Computed values

- amorphous InGaZnO4 with a low mass density of 5.24 g cm⁻³, Ga atom (bonded to 4 O; 3.85 Å from the defect) at interstitial H (charge -1; as H on metal; nearest metals Zn at 1.7 Å, Zn at 1.8 Å, Zn at 2.9 Å, In at 3.0 Å and Ga at 3.6 Å): LAK on r²SCAN geometries (remark: such values missed their lab check; a learned potential made the glass; usually not the lowest form at this charge; includes a lasting rearrangement of the glass) C_Q (e²qQ/h) of ⁷¹Ga -27.5 MHz